* calcium scandium selenide (Ca2Sc3Se6) (C2/m, No. 12): HISS calculated energy gap 0.00 eV
* C9H9NO2 (P-1, No. 2), biaxial ε∥ = -2.4%, (001) plane: HSE06+D3 calculated energy gap 4.04 eV
* La-Mn-Al compound LaMnAl6 (P4/mmm, No. 123), ferromagnetic (001) sheets with alternating magnetization: HSE06 calculated energy gap 0.00 eV
* Hg2Ge2Sb3P (C2, No. 5): r²SCAN calculated energy gap 0.00 eV
* In2Al2Ga2Te5Se (Cm), +4.5% uniaxial strain along [010], other dimensions held: HSE06+D3 calculated energy gap 1.41 eV
* aluminum molybdenum carbide (Al3MoC4) (R-3m, No. 166), at the lattice parameters of Ti3MoC4: HSE06 calculated energy gap 0.00 eV
* lead cadmium tin telluride (PbCdSnTe3) (P3m1, No. 156), biaxial ε∥ = +2.4%, (0001) plane: LDA calculated energy gap 0.00 eV
* Zr2PtIr3Si4 (P-4m2), on the lattice of Zr2PtNi3Si4: HISS+SOC calculated energy gap 0.00 eV
* C40 VSi2 (P6222, No. 180), biaxial ε∥ = +0.5%, (11-20) plane: MS-B86bl calculated energy gap 0.00 eV; vs expt.: unstrained VSi2 (P6222): band gap 0 eV (a metal, no gap)
* W2Ru3Ni (Cm): r2SCAN+SOC calculated energy gap 0.00 eV
* barium calcium niobium oxide (Ba3Ca2Nb4O15) (P3m1, No. 156): PBEsol calculated energy gap 2.58 eV
* ZrNbGe2 (P-6m2), at 5 GPa: v2-sregTM calculated energy gap 0.00 eV
* potassium sodium aluminum germanide (KNaAl2Ge2) (P4mm, No. 99), 6 GPa: HSE06 calculated energy gap 0.00 eV
* Y-Zn-Al compound Y3Zn4Al2 (C2/m, No. 12): HSE06 calculated energy gap 0.00 eV
* Pb3GeSe4 (R-3m, No. 166): PBEsol (remark: doubtful: the gap is so narrow that the bands may be crossed or inverted) calculated energy gap 0.02 eV
* Ge4Si5C3 (Pm, No. 6), 12 GPa: M05 calculated energy gap 0.55 eV